Computed values

## Hf2SrBaO6 (R3m, #160)
PBEsol results
conduction-band effective mass: 0.46 m_0

## GaInN2 (Cm, #8), ε_biax = -2.25% in the (010) plane, all other strains zero
PBEsol results
reciprocal of the direction-averaged inverse hole effective mass: 0.247 m_0
E_strain: 16.93 meV atom⁻¹
half-trace of the in-plane stress tensor (compression negative): -9.223 GPa

## Cd5MgS6 (P31m, #157), under uniaxial strain of +1% in the [0001] direction
GLLB-SC results
reciprocal of the direction-averaged inverse hole effective mass: 0.560 m_0

## MgZn2Se3 (Imm2), +1.5% uniaxial strain along [001]
r²SCAN results
distance from Se to its farthest first-shell neighbor: 2.574 Å
average strain perpendicular to the loading direction: -0.570 %